Si/Ti-terminated TiSi(210) with one Ti atom 5.1 Å below the surface replaced by Zr, in the b < c < a setting by RPBE on rescaled rev-vdW-DF2 geometries (remark: the same calculation in rev-vdW-DF2 missed its lab check on pure metals) → E_f(Zr_Ti) with respect to solid Zr and Ti -0.07 eV
Sn_Mo defect at a depth of 2.3 Å in Mo/Si-terminated tetragonal MoSi2(110) by rev-vdW-DF2 (remark: this method missed its lab check on pure metals) → substitutional defect formation energy with chemical potentials from solid α-Sn and solid Mo 4.38 eV, segregation energy relative to the equivalent site 4.6 Å below the surface (negative if this site is favored) -1.06 eV
TiN(100) surface with one N atom 2.1 Å below it replaced by W, W shifts off the site during geometry optimization by BEEF-vdW on rescaled rev-vdW-DF2 geometries (remark: the same calculation in rev-vdW-DF2 missed its lab check on pure metals; run without spin, though it may be magnetic; metastable, as a structure with a displaced host atom lies over 1 eV lower) → energy to substitute W for N, with W from W(s) and N released as gaseous NH3 minus 3/2 H2 10.98 eV, segregation energy relative to the equivalent site 4.3 Å below the surface (negative if this site is favored) 0.36 eV
Rh in place of one Al atom 4.0 Å below the Al-terminated Al3Ti(110) surface, Rh relaxes off the site by BEEF-vdW on rescaled rev-vdW-DF2 geometries (remark: the same calculation in rev-vdW-DF2 missed its lab check on pure metals) → E_f(Rh_Al) with respect to solid Rh and Al 0.46 eV
Pd in place of one W atom 3.1 Å below the Si-terminated tetragonal WSi2(112) surface by BEEF-vdW on rescaled rev-vdW-DF2 geometries (remark: the same calculation in rev-vdW-DF2 missed its lab check on pure metals) → E_f(Pd_W) with respect to solid Pd and W 0.86 eV, segregation energy relative to the equivalent site 5.1 Å below the surface (negative if this site is favored) -0.51 eV
H in place of one Ru atom 0.7 Å below the Ru(10-10) surface, H sits at the side of the vacancy, whose formation is included by BEEF-vdW on rescaled rev-vdW-DF2 geometries (remark: the same calculation in rev-vdW-DF2 missed its lab check on pure metals) → energy to substitute H for Ru, with H from ½ H2(g) and Ru returned to Ru(s) 1.16 eV, segregation energy relative to the equivalent site 4.6 Å below the surface (negative if this site is favored) -1.48 eV
Pd-for-Ni substitution in amorphous Ni50Zr50, sample mean, one value per site by RPBE on r2SCAN geometries (remark: not checked against measurements; a learned potential made the glass; only 2 sites gave a value) → substitution energy relative to bulk Pd and bulk Ni -0.32 eV
Nb in place of one Mo atom 4.6 Å below the Mo(100) surface by rev-vdW-DF2 (remark: this method missed its lab check on pure metals) → E_f(Nb_Mo) with respect to solid Nb and Mo -0.21 eV
single Ir-for-Nb substitution 3.3 Å under the terminating Si plane of NbSi2(10-12) by RPBE on rescaled rev-vdW-DF2 geometries (remark: the same calculation in rev-vdW-DF2 missed its lab check on pure metals) → E_f(Ir_Nb) with respect to solid Ir and Nb 0.63 eV, segregation energy relative to the equivalent site 4.1 Å below the surface (negative if this site is favored) -0.33 eV
single Sn_Si substitution in the top atomic plane of the Si-terminated (021) surface of C49-TiSi2, axes a < c < b by BEEF-vdW on rescaled rev-vdW-DF2 geometries (remark: the same calculation in rev-vdW-DF2 missed its lab check on pure metals; the real surface would probably be partly covered by its own adatoms) → substitutional defect formation energy with chemical potentials from solid α-Sn and solid Si -0.30 eV, segregation energy relative to the equivalent site 5.4 Å below the surface (negative if this site is favored) -2.02 eV
single Ag-for-Ni substitution 1.4 Å under the terminating Al plane of NiAl(100) by r2SCAN+rVV10 on rescaled rev-vdW-DF2 geometries (remark: the same calculation in rev-vdW-DF2 missed its lab check on pure metals; the clean slab may be magnetic; metastable, as a structure with a displaced host atom lies lower) → formation energy of substitutional Ag on the Ni site, referenced to solid Ag and ferromagnetic solid Ni 1.79 eV
single Hf-for-Zr substitution 1.1 Å under the terminating Si plane of ZrSi2(021), cell axes ordered c < a < b by BEEF-vdW on rescaled rev-vdW-DF2 geometries (remark: the same calculation in rev-vdW-DF2 missed its lab check on pure metals) → E_f(Hf_Zr) with respect to solid Hf and Zr 0.26 eV, segregation energy relative to the equivalent site 4.6 Å below the surface (negative if this site is favored) -0.01 eV